| Compound | Symmetry | Method | Result |
|---|---|---|---|
| tetragonal rubidium tetrafluoroaluminate | I4/mcm, no. 140 | r²SCAN+rVV10 | crystal density 3.73 g/cm3; energy relative to competing phases 11 meV/atom; cohesive energy per atom 5.04 eV atom⁻¹ |
| orthorhombic cobalt(III) phosphate | C222$_1$, no. 20 | r²SCAN+U | max. AM spin splitting 0.27 eV; avg. altermagnetic splitting ΔE$_{avg}$ 0.035 eV; energy by which the lowest altermagnetic ordering is favored over its best non-AM competitor 6.8 meV per magnetic atom |